Within DFT (LDA), GeSSe (space group P3m1, #156) is found to have a B0 of 42 GPa.
Within PET-OMAD-S+D3(BJ) (machine-learned potential), InGa₃Al₂N₆ (space group Cm, #8) is found to have a B0 of 182 GPa.